## hexagonal PbNbS₂ (P6₃/mmc, hexagonal), at the r2SCAN equilibrium geometry
r2SCAN + Boltzmann transport with a constant mean free path results
remark: not checked against measurements
transverse orbital magnetoresistance Δρ/ρ at Bλ = 100 T nm (averaged over three axes): 1.1 %
transverse orbital magnetoresistance Δρ/ρ at Bλ = 1000 T nm (averaged over three axes): 18 %
longitudinal Lorentz-force magnetoresistance Δρ/ρ_0 (three-axis mean, B × mean free path = 100 T nm): 0.53 %
longitudinal Lorentz-force magnetoresistance Δρ/ρ_0 (three-axis mean, B × mean free path = 1000 T nm): 5.1 %

## product complex of the gas-phase silylation Ta((CH3)3CN)(N(CH3)2)3 + SiH4 → Ta((CH3)3CN)(N(CH3)2)2(SiH3) + HN(CH3)2, spin singlet
ωB97X-D3(BJ) results
H-N bond distance (bond that forms during the reaction): 1.02 Å
MBO of the H–N bond that forms in the reaction: 0.94

## the reaction WH2Cp2* → WH2(Cp)* + (Cp)* on W(110)
rev-vdW-DF2 results
remark: this method missed its lab check; the barrier may be too low, as DFT didn't follow the whole path; the barrier may be far too high, as the path may not begin at the reactant's lowest pose; it probably has a faster way to split
E_a from the adsorbed reactant: 0.46 eV
energy of the activated complex relative to the reactant in the gas phase: -4.55 eV

## orthorhombic germanium monoselenide, B at the Ge position (B_Ge)
DD-RSH-CAM results
minimum B–Se interatomic distance in charge state +1: 1.94 Å
B displacement from the ideal lattice site, charge state +1: 1.18 Å
minimum B–Se interatomic distance in charge state -1: 2.01 Å
B displacement from the ideal lattice site, charge state -1: 1.68 Å